Computed values

| Compound | Symmetry | System | Method | Remark | Result |
|---|---|---|---|---|---|
| cobalt vanadium sulfide CoVS$_3$ | P2$_1$/m, no. 11 | (100) facet, film thickness 5.8 Å | r2SCAN+rVV10 | - | density of states within about 0.2 eV of the Fermi energy 0.871 states/eV per atom |
| intermetallic TaSn$_2$ | P6$_4$22, no. 181 | (0001) facet, film thickness 14.8 Å | r2SCAN+SOC | - | density of states within about 0.2 eV of the Fermi energy 0.662 states/eV per atom |
| Fe5Pt3Pd2 | P4/mmm | (101) surface, 10.6 Å film | DFT-r2SCAN | - | density of states within about 0.2 eV of the Fermi energy 0.612 states/eV per atom; spin polarisation near the Fermi level -51.57 %; largest on-site spin moment 3.421 μ_B |
| intermetallic Co$_2$Cu$_5$ | I4/mmm, no. 139 | (110) facet, film thickness 8.8 Å | DFT-r2SCAN | - | density of states within about 0.2 eV of the Fermi energy 0.502 states/eV per atom; spin polarisation near the Fermi level -39.41 %; largest on-site spin moment 2.012 μ_B |
| zirconium palladium silicide ZrPd$_2$Si$_2$ | Cmc2$_1$, no. 36 | (010) facet, film thickness 11.2 Å | DFT-PBEsol | - | density of states within about 0.2 eV of the Fermi energy 0.506 states/eV per atom |
| ScAgGa | P-62m | (10-10) surface, 19.2 Å film | DFT-r2SCAN | doubtful | density of states within about 0.2 eV of the Fermi energy 0.485 states/eV per atom |
| indium gold antimonide InAu$_2$Sb | R-3m, no. 166 | - | PBEsol+D3(BJ) | - | density of states within about 0.2 eV of the Fermi energy 0.453 states/eV per atom; Fermi velocity averaged over the Fermi surface 10.80 10⁵ m/s |
| FePtNi2 | I4/mmm | (100) surface, 7.3 Å film | BEEF-vdW | - | density of states within about 0.2 eV of the Fermi energy 1.051 states/eV per atom; spin polarisation near the Fermi level -67.31 %; largest on-site spin moment 3.083 μ_B |
| intermetallic SrZn$_2$Al$_2$ | - | (100) thin film, ca. 8 Å thick, in the ordered crystal's own setting, outermost Al sites occupied by In | DFT-r2SCAN | doubtful | density of states within about 0.2 eV of the Fermi energy 0.526 states/eV per atom |
| intermetallic Pt$_3$Ag$_5$ | P4/mmm, no. 123 | (110) facet, film thickness 9.9 Å | DFT-HSE06 | - | density of states within about 0.2 eV of the Fermi energy 0.405 states/eV per atom |
| intermetallic Ni$_2$CuAl$_2$ | R3m, no. 160 | (11-20) facet, film thickness 6.7 Å | DFT (LDA) | - | density of states within about 0.2 eV of the Fermi energy 0.655 states/eV per atom |
| SrMgTiPt2 | I-4m2 | (100) surface, 6.4 Å film | DFT-HSE06 | - | density of states within about 0.2 eV of the Fermi energy 0.383 states/eV per atom |
| yttrium platinum phosphide Y$_2$Pt$_6$P | R-3m, no. 166 | (0001) facet, film thickness 5.7 Å | DFT-HSE06 | doubtful | density of states within about 0.2 eV of the Fermi energy 0.265 states/eV per atom |
| intermetallic Pd$_2$Au$_2$AgCu$_2$ | C2/m, no. 12 | (001) facet, film thickness 17.7 Å | optB88-vdW | - | density of states within about 0.2 eV of the Fermi energy 0.310 states/eV per atom |
| zirconium selenide Zr$_3$Se$_4$ | C2/m, no. 12 | (001) facet, film thickness 11.8 Å | DFT (LDA) | - | density of states within about 0.2 eV of the Fermi energy 0.371 states/eV per atom |
| Ta2AuAl | I4/mmm | (100) surface, 5.8 Å film | vdW-DF3-opt1 | - | density of states within about 0.2 eV of the Fermi energy 0.854 states/eV per atom |
| magnesium palladium aluminum germanide Mg$_3$PdAl$_3$Ge$_2$ | P-62m, no. 189 | (10-10) facet, film thickness 17.5 Å | MS-PBEl | - | density of states within about 0.2 eV of the Fermi energy 0.283 states/eV per atom |
| Ru2Co3Ni | P3m1 | (11-20) surface, 7.8 Å film | DFT-r2SCAN | - | density of states within about 0.2 eV of the Fermi energy 0.951 states/eV per atom; spin polarisation near the Fermi level -38.51 %; largest on-site spin moment 2.069 μ_B |
| calcium iridium phosphide CaIrP | P2$_1$3, no. 198 | (001) facet, film thickness 6.1 Å | DFT-PBEsol | - | density of states within about 0.2 eV of the Fermi energy 0.556 states/eV per atom |
| Sc4ZrPd5 | P4/mmm | (101) surface, 9.5 Å film | r2SCAN+SOC | - | density of states within about 0.2 eV of the Fermi energy 0.733 states/eV per atom |
| intermetallic Ti$_4$IrAu | P4/mmm, no. 123 | (110) facet, film thickness 8.6 Å | r2SCAN+SOC | - | density of states within about 0.2 eV of the Fermi energy 0.971 states/eV per atom |
| Sc6SiSe5 | - | (010) film, about 12 Å thick ({110} on the underlying cubic axes) | DFT-r2SCAN | - | density of states within about 0.2 eV of the Fermi energy 0.578 states/eV per atom |
| Ti2TaNi2Al5 | P4/mbm | (101) surface, 7.1 Å film | DFT-PBEsol | - | density of states within about 0.2 eV of the Fermi energy 0.851 states/eV per atom |
| intermetallic NbAu$_4$ | I4/mmm, no. 139 | (001) facet, film thickness 10.2 Å | r2SCAN+SOC | - | density of states within about 0.2 eV of the Fermi energy 0.455 states/eV per atom |